Calculated properties

Formula  Case  Functional  Remark  Rice-Wang change in work of separation per solute atom, solute on the Mo fracture surface (negative if embrittling) [eV]
Zr-segregated Mo(110)/TiN(001) coincidence interface  area per solute 0.84 nm², supercell with 12:10 surface cells, rotation angle 26.2°, in-plane strains in TiN of -1.9% and -4.1%  RPBE  the same calculation in r2SCAN missed its lab check; an idealized interface, with no sites tried inside the TiN; the fracture surfaces are metastable  -0.32